{"compound": "amorphous mixed oxide of indium, gallium and zinc in the atomic proportions 3:2:1", "system": "O atom (neighbours In at 2.07 Å (which has 6 O), In at 2.16 Å (6 O), In at 2.18 Å (6 O); 2.43 Å from the defect) at an O vacancy holding one H (charge -1; as H on metal; the missing O was bonded to 2 In and 1 Ga; nearest metals Ga at 1.7 Å, In at 1.8 Å, In at 2.2 Å, Ga at 3.1 Å and Ga at 3.4 Å)", "method": "r²SCAN ΔSCF", "remark": "not checked against measurements; a learned potential made the glass; it may ionize in a larger cell; metals trap two of the electrons, and in HSE06 such forms are almost never as stable as charge +1; without the cell's charged background, about 0.2 eV higher per unit of positive charge", "O 1s core-level binding energy shift relative to the O average in the defect-free film [eV]": -0.89}
{"compound": "hydroxyl-covered wurtzite-type ZnO(0001) bearing 5.6 bridge-bonded OH groups per square nanometer", "system": "O atom (in CH4GaO; bonded to H and Ga, and to Zn of the surface) of the adsorbed product of the step O-GaMe2* + H2O → O-GaMe(OH)* + CH4 (earlier: GaMe3 binds at O-H and loses Me as CH4), adsorbed at an areal density of 0.92/nm²", "method": "r²SCAN ΔSCF on r²SCAN+rVV10 geometries", "remark": "not checked against measurements; the slab has an unscreened polarization field; the product may have lower forms", "O 1s binding energy shift relative to O bonded to 2 H in gas-phase H₂O [eV]": -4.85, "initial-state component of the O 1s binding energy shift with respect to O coordinated by 2 H atoms in gaseous H₂O [eV]": -1.53, "final-state term of ΔBE(O 1s) vs. gas-phase H₂O (reference O bonded to 2 H) [eV]": -3.32}
{"compound": "hexagonal La2O3", "space_group": "P-3m1", "system": "Bi on La's site, charge -2, atom: O with 3 La at 2.26 to 2.34 Å, 3.4 Å from the defect", "method": "r²SCAN ΔSCF", "remark": "such values missed their lab check; metastable, as the same atoms form a lower defect", "O 1s XPS chemical shift vs. the equivalent site in the defect-free crystal [eV]": -0.66, "O 1s core-level binding energy shift relative to the average over O sites in the perfect crystal [eV]": -0.53, "initial-state component of the oxygen 1s XPS chemical shift, referenced to the same crystallographic site in the defect-free host [eV]": -0.59, "final-state contribution to the O 1s core-level shift relative to the same site in the perfect crystal [eV]": -0.07}
{"compound": "amorphous In-Ga oxide (In:Ga = 1:2)", "system": "O atom (neighbours Ga at 1.83 Å (which has 4 O), Ga at 1.89 Å (4 O), Ga at 1.99 Å (5 O); 2.67 Å from the defect) at interstitial H (charge -1; as H on metal; nearest metals In at 1.8 Å, Ga at 1.9 Å, Ga at 2.6 Å, In at 2.7 Å and Ga at 3.2 Å)", "method": "HSE06 ΔSCF on r²SCAN geometries", "remark": "not checked against measurements; a learned potential made the glass; usually not the lowest form at this charge; without the cell's charged background, about 0.2 eV higher per unit of positive charge", "O 1s core-level binding energy shift relative to the O average in the defect-free film [eV]": 0.45}
{"compound": "bare monoclinic HfO2(-111)", "system": "O atom (bonded to C; one of 3 alike) of intact adsorbed dicobalt hexacarbonyl tert-butylacetylene, coverage 0.76 per nm²", "method": "HSE06 ΔSCF on r²SCAN+rVV10 geometries", "remark": "not checked against measurements; at best metastable, as a reacted form is lower; less sure, as electrons probably drifted into a level that the hole pulls down", "core-level O 1s binding-energy shift (relative to O bonded to C in gaseous CCTBA) [eV]": -1.18}
{"compound": "bare Co(0001) slab", "system": "O atom (bonded to S, and to Co of the surface) of intact adsorbed MeSO3H, adsorbed at an areal density of 1.19/nm²", "method": "r²SCAN ΔSCF on r²SCAN+rVV10 geometries", "remark": "not checked against measurements; at best metastable, as a reacted form is lower", "core-level O 1s binding-energy shift (relative to O bonded to S in gaseous MeSO3H, 1.43 Å from its heavy neighbour, after adding the adsorbate-free surface's work function) [eV]": -1.38, "initial-state part of the O 1s shift (relative to O bonded to S in gaseous MeSO3H, 1.43 Å from its heavy neighbour, after adding the adsorbate-free surface's work function) [eV]": 1.20, "final-state (screening) part of the O 1s shift (relative to O bonded to S in gaseous MeSO3H, 1.43 Å from its heavy neighbour, after adding the adsorbate-free surface's work function) [eV]": -2.58}
{"compound": "amorphous Al2O3 on amorphous SiO2", "system": "O atom (bonded to 3 Al at 1.75 to 2.00 Å; 2.4 Å from the defect's centre; 3.0 Å into the amorphous Al2O3 from the interface) at an O vacancy with added 2 H (charge +4; 1.4 Å into the amorphous Al2O3 from the interface) in a stack", "method": "HSE06 ΔSCF", "remark": "atoms' shifts narrowly missed their lab check; one small model of the interface; includes a wider rearrangement of the stack; an unsure alignment; the passivant doesn't stay bonded at the defect", "O 1s core-electron binding energy shift (ΔCEBE), zeroed at the interior average of the amorphous Al₂O₃ film without the defect [eV]": 1.78}
{"compound": "amorphous ternary oxide containing indium and gallium in a mole ratio of 3 to 1", "system": "O atom (neighbours Ga at 1.81 Å (which has 4 O), In at 2.19 Å (5 O), In at 2.37 Å (7 O); 2.48 Å from the defect) at an O vacancy holding two H (charge 0; as two H on metals; the missing O was bonded to 2 In and 2 Ga; nearest metals Ga at 1.8 Å, In at 2.3 Å, Ga at 2.5 Å, In at 2.6 Å and Ga at 3.5 Å)", "method": "r²SCAN ΔSCF", "remark": "not checked against measurements; a learned potential made the glass", "O 1s core-level binding energy shift relative to the O average in the defect-free film [eV]": -0.57}
{"compound": "cubic yttrium(III) oxide", "space_group": "Ia3̄", "system": "O interstitial paired with Al substituting for Y (Oᵢ–Al_Y), charge -2, on the Y site with 6 O at 2.25 to 2.33 Å, atom: O with 1 Al at 1.75 Å and 3 Y at 2.21 to 2.22 Å, part of the defect", "method": "HSE06 ΔSCF on r²SCAN geometries", "remark": "such values missed their lab check", "O 1s core-level shift relative to the perfect crystal [eV]": -0.70}
{"compound": "amorphous In-Zn oxide (In:Zn = 1:1)", "system": "O atom (neighbours Zn at 1.94 Å (which has 4 O), In at 2.13 Å (5 O), In at 2.24 Å (5 O), In at 2.24 Å (6 O)), defect-free, quenched sample 6", "method": "LAK ΔSCF on r²SCAN geometries", "remark": "not checked against measurements; a learned potential made the glass", "O 1s core-level binding energy shift relative to the O average in the defect-free film [eV]": 0.36}
{"compound": "amorphous ternary oxide containing gallium and zinc in a mole ratio of 1 to 5", "system": "O atom (neighbours Ga at 1.84 Å (which has 4 O), Zn at 1.90 Å (3 O), Zn at 1.95 Å (4 O); 2.86 Å from the defect) at an O vacancy (charge 0; the missing O was bonded to 4 Zn; nearest metals Zn at 1.6 Å, Zn at 1.7 Å, Zn at 1.7 Å, Zn at 2.0 Å and Zn at 3.1 Å)", "method": "r²SCAN ΔSCF", "remark": "not checked against measurements; a learned potential made the glass", "O 1s core-level binding energy shift relative to the O average in the defect-free film [eV]": -0.14}
{"compound": "OH-terminated bixbyite In₂O₃(111) with a bridging OH density of 3.4 nm⁻²", "system": "O atom (bonded to H and C, and to In of the surface; donating an H bond to O) of intact adsorbed HCOOH, adsorbed at an areal density of 0.56/nm²", "method": "PBEsol ΔSCF on r²SCAN+rVV10 geometries", "remark": "not checked against measurements; at best metastable, as a reacted form is lower", "O 1s core-level shift with respect to the O atom bound to H and C in gaseous HCOOH [eV]": -4.25}
{"compound": "amorphous ternary oxide containing gallium and zinc in a mole ratio of 2 to 1", "system": "O atom (of a hydroxyl; neighbours Ga at 1.85 Å (which has 4 O), Ga at 1.90 Å (4 O); H at 0.996 Å; 1.0 Å from the defect) at interstitial H (charge -1; as a hydroxyl; nearest metals Ga at 2.4 Å, Ga at 2.4 Å, Ga at 2.6 Å, Ga at 2.9 Å and Ga at 3.0 Å)", "method": "HSE06 ΔSCF on r²SCAN geometries", "remark": "a learned potential made the glass; metals trap two of the electrons; includes a lasting rearrangement of the glass; without the cell's charged background, about 0.2 eV higher per unit of positive charge", "O 1s core-level binding energy shift relative to the O average in the defect-free film [eV]": 1.66}
{"compound": "orthorhombic Hf0.5Zr0.5O2(100) on amorphous SiO2", "system": "O atom (bonded to 1 Si at 1.64 Å, 1 Hf at 2.16 Å and 1 Zr at 2.21 Å; 3.0 Å from the defect's centre; 0.1 Å into the orthorhombic Hf0.5Zr0.5O2 from the interface) at an O vacancy with added H (charge +1; 0.8 Å into the orthorhombic Hf0.5Zr0.5O2 from the interface) in a stack", "method": "r²SCAN ΔSCF on HSE06 geometries", "remark": "atoms' shifts narrowly missed their lab check; one small model of the interface; the alloy is an ordered stand-in", "ΔBE (O 1s, same atom, with defect minus without) [eV]": 0.34}
{"compound": "bare Pt(111)", "system": "O atom (in OH; bonded to H, and to 2 Pt of the surface; donating an H bond to O) of reacted H2O2 (split into 2 × OH (on Pt)), coverage 0.94 per nm²", "method": "r²SCAN ΔSCF on r²SCAN+rVV10 geometries", "remark": "not checked against measurements; other products may be lower", "O 1s core-level shift relative to O bonded to H and O in gas-phase H₂O₂ (adsorbate-free surface's work function added) [eV]": -5.27, "initial-state part of the O 1s shift (relative to O bonded to H and O in gaseous H2O2, after adding the adsorbate-free surface's work function) [eV]": 0.11, "final-state (screening) part of the O 1s shift (relative to O bonded to H and O in gaseous H2O2, after adding the adsorbate-free surface's work function) [eV]": -5.38}
{"compound": "amorphous In-Ga-Zn oxide (In:Ga:Zn = 1:1:2)", "system": "O atom (of a hydroxyl; neighbours Zn at 1.99 Å (which has 4 O), In at 2.27 Å (6 O), In at 2.36 Å (6 O); H at 0.967 Å; 0.97 Å from the defect) at interstitial H (charge +1; as a hydroxyl; nearest metals Zn at 2.4 Å, In at 2.6 Å, In at 2.7 Å, Zn at 2.9 Å and Zn at 3.0 Å)", "method": "r²SCAN ΔSCF", "remark": "a learned potential made the glass; without the cell's charged background, about 0.2 eV higher per unit of positive charge", "O 1s core-level binding energy shift relative to the O average in the defect-free film [eV]": 1.78}